Calculated properties

compound & method & theoretical largest eigenvalue gap in the neighborhood of the Fermi level [eV] & theoretical HOMO-LUMO energy gap ΔEHL [eV] & lab value \\
\hline
ordered chalcopyrite zinc tin diphosphide & MGGAC & 1.910 & 1.910 & band gap = 1.45 eV (chalcopyrite) \\